First-principles data

With ωB97X-D3(BJ), we obtain for gaseous TeO2Br2⁺ (doublet, cation of: dibromodioxotellurium) a O-Te-O angle of 112 degrees. Calculations on tetrakis(dimethylamido)hafnium adsorbed on a full inhibitor layer of pivalic acid (bound by tBuCOOH + OH* → C5H9O2* + H2O; 3.3 per nm²), less one molecule per cell, on amorphous HfO2 surface with an OH density of 6.7 nm⁻² (surface cell area 1.19 nm²) with transition-state theory on r²SCAN+rVV10 (remark: not checked against measurements; one patch of a glass that a learned potential made; with estimated vibrations) yield a Arrhenius activation energy of molecular desorption (250 °C) of 0.93 eV, a log10 of the prefactor of molecular desorption in s⁻¹ (250 °C) of 19.1, a log10 of the rate constant of molecular desorption in s⁻¹ (150 °C) of 7.9, a log10 of the rate constant of molecular desorption in s⁻¹ (250 °C) of 10.1 and a log10 of the rate constant of molecular desorption in s⁻¹ (350 °C) of 11.5. Calculations on TiBr3* on γ-TiAl(110) with Al termination with detailed balance with unit sticking on rev-vdW-DF2 (remark: this method missed its lab check on binding energies) yield a log10 of the desorption rate constant in s⁻¹ (200 °C) of -11.7, a log10 of the desorption rate constant in s⁻¹ (300 °C) of -6.6 and a log10 of the desorption rate constant in s⁻¹ (400 °C) of -3.1. Calculations on an O atom (bonded to 2 In and 1 Ga; to 2 In, 1 Ga and 1 Zn without the defect; 2.92 Å from the defect) at an O vacancy (charge 0; the missing O was bonded to 3 In; nearest metals In at 1.7 Å, In at 2.1 Å, In at 2.4 Å, Ga at 2.9 Å and Ga at 3.5 Å) in a-InGaZnO4 (cooling rate 3 K/ps) with r2SCAN (remark: such values missed their lab check; a learned potential made the glass) yield a quadrupole coupling C_Q of ¹⁷O of 3.39 MHz and a field-gradient asymmetry η of 0.04.